DFT-HSE06 predicts that Ti2Zr2Si3GeTe4 in Fmm2, No. 42 (remark: doubtful: it relaxed to a cell whose proportions differ from the given one's by over 8%) has a theoretical band gap of 0.00 eV.
mBEEF predicts that Tl2Na3Br5 in C2/m, No. 12 has a theoretical band gap of 4.13 eV.